Computed values

Q: What does rev-vdW-DF2 give for CH3C(O)O adsorbed on Rh(100)?
A: The shortest O–Rh bond length between adsorbate and surface is 2.07 Å, the maximum C-H bond length within the adsorbate is 1.10 Å, the C-C bond length of the adsorbed species is 1.50 Å and the adsorbate C–O bond length is 1.27 Å.